amorphous In-Ga mixed oxide with a molar In-to-Ga ratio of 2:1, O atom (neighbours In at 2.10 Å (which has 5 O), In at 2.12 Å (6 O), In at 2.13 Å (5 O), In at 2.56 Å (6 O); 2.59 Å from the defect) at interstitial H (charge -1; as H on metal; nearest metals Ga at 1.5 Å, In at 2.5 Å, Ga at 2.6 Å, Ga at 3.1 Å and In at 3.4 Å)
functional: HSE06 ΔSCF on r²SCAN geometries
remark: not checked against measurements; a learned potential made the glass; usually not the lowest form at this charge; includes a lasting rearrangement of the glass; without the cell's charged background, about 0.2 eV higher per unit of positive charge
ΔBE(O 1s) relative to the O mean in the defect-free film: -0.38 eV

amorphous In-Zn mixed oxide with a molar In-to-Zn ratio of 2:1, In atom (with a share of the trapped electrons; neighbours O at 2.09, 2.12 and 2.16 Å; nearest metal Zn at 3.31 Å; 3.99 Å from the defect) at interstitial H (charge -1; as a hydroxyl; nearest metals Zn at 2.1 Å, Zn at 2.4 Å, In at 2.7 Å, In at 2.8 Å and In at 2.9 Å)
functional: LAK ΔSCF on r²SCAN geometries
remark: not checked against measurements; a learned potential made the glass; it may ionize in a larger cell; metals trap two of the electrons, and in HSE06 such forms are almost never as stable as charge +1; without the cell's charged background, about 0.2 eV higher per unit of positive charge
ΔBE(In 3d) relative to the In mean in the defect-free film: -1.15 eV

otherwise hydrogen-covered silicon (110) face, band of the antisymmetric Si-H stretch of SiH3 bonded to Si (one mode per cell) at the reacting site after the step Si2H6(g) → SiH3* + SiH3* (at two bonded surface atoms (bare Si and bare Ge)), 1.3 nm² cell
functional: r²SCAN+rVV10
remark: not checked against measurements; the product may have lower forms
IR intensity per cell from the dynamic dipole normal to the surface: 5.7 km/mol

near-interface C vacancy at nitrided SiO2 on the polar faces of 4H-SiC, 5.8 Å into the 4H-SiC from interface 2, the C face, (000-1), of 4H-SiC against nitrided SiO2, at a site bonded to 4 Si
functional: HISS
remark: one site in one model; the same calculation in HSE06 missed its lab check
effective correlation energy U_eff at charge state +1: 0.13 eV
effective correlation energy U_eff at charge state 0: 1.27 eV
effective correlation energy U_eff at charge state -1: -0.13 eV

m-HfO2, La_Hf–Ta_Hf center, charge +1, spin 1/2, about C1 symmetry, nucleus: Hf with 7 O at 2.03 to 2.28 Å, 3.89 Å from the atom with the most spin
functional: DD-PBE0 on HSE06 geometries
Voronoi spin population of the atom: 0.004 electrons

amorphous In-Ga-Zn oxide (In:Ga:Zn = 1:4:1), Ga atom (bonded to 4 O; 3.96 Å from the defect) at an O vacancy (charge 0; the missing O was bonded to 3 Ga; nearest metals Ga at 1.5 Å, Ga at 1.6 Å, Ga at 2.6 Å, Ga at 3.5 Å and Zn at 3.5 Å)
functional: HSE06 on r²SCAN geometries
remark: such values missed their lab check; a learned potential made the glass; the sign means little, as η is near 1
⁷¹Ga QCC (C_Q): -7.2 MHz

the reaction Al(CH3)3* + NiCl2* → Al(CH3)3Cl* + NiCl* on Al-terminated Ni2Al3(10-11)
functional: harmonic transition-state theory on r²SCAN+rVV10//rev-vdW-DF2
remark: the same calculation in rev-vdW-DF2 missed its lab check on barriers; further bonds break past the saddle
log10 k_fwd (s⁻¹ per site, unit coverages) at 200 °C: 3.3
log10 k_fwd (s⁻¹ per site, unit coverages) at 300 °C: 4.8
log10 k_fwd (s⁻¹ per site, unit coverages) at 400 °C: 5.9
log10 of the reverse rate constant in s⁻¹ at 300 °C, per site at unit coverages: 6.5

W(100) slab, initially bare, with F surface coverage of 1.3 atoms per square nanometre, removal of one surface atom as WF(g), 0.80 nm² cell
functional: rev-vdW-DF2//r²SCAN+rVV10
remark: not checked against measurements; an upper bound; r2SCAN+rVV10's magnetism here may be an artefact
removal energy at the easiest site found, with any ligands taken from the surface: 9.01 eV

amorphous In-Ga-Zn-O (In:Ga:Zn = 10:1:1), In atom (bonded to 5 O; 3.58 Å from the defect) at an O vacancy holding one H (charge +1; as H on metal; the missing O was bonded to 2 Ga and 1 Zn; nearest metals Ga at 1.8 Å, Zn at 1.9 Å, Ga at 2.8 Å, Ga at 3.2 Å and In at 3.5 Å)
functional: HSE06 on r²SCAN geometries
remark: such values missed their lab check, which had only other elements; a learned potential made the glass
C_Q(¹¹⁵In): -338 MHz

amorphous In-Zn mixed oxide with a molar In-to-Zn ratio of 1:2, Zn atom (bonded to 4 O; 2.53 Å from the defect) at interstitial H (charge -1; as a hydroxyl; nearest metals In at 2.4 Å, Zn at 2.5 Å, Zn at 2.5 Å, In at 2.6 Å and Zn at 3.4 Å)
functional: HSE06 on r²SCAN geometries
remark: such values missed their lab check; a learned potential made the glass; it may ionize in a larger cell; metals trap two of the electrons, and in HSE06 such forms are almost never as stable as charge +1
⁶⁷Zn C_Q: 21.2 MHz

GaN, N_i–N_i center, charge 0, C1 symmetry, local vibrational mode: the 2nd highest of 7 found about its light atoms, mainly a stretch of N-N
functional: r2SCAN
harmonic wavenumber ν̃: 1185 cm^-1
harmonic frequency with ¹⁵N substituted for ¹⁴N at both N atoms of the defect: 1164 cm^-1
ω_harm (¹⁴N → ¹⁵N at an N 1.36 Å from the defect N): 1169 cm^-1

C (Fd-3m, cubic), Be_C–S_C center, charge -1, spin 1/2, about Cs symmetry, nucleus: C with 4 C at 1.51 to 1.56 Å, 2.96 Å from the atom with the most spin, mean of 2 alike
functional: r²SCAN on HSE06 geometries
remark: in a test radical the isotropic part was over 25% off the all-electron value
carbon-13 contact hyperfine coupling: 31.2 MHz
anisotropic ¹³C HFC A_aniso (A∥ = A_iso + 2A_aniso): 0.80 MHz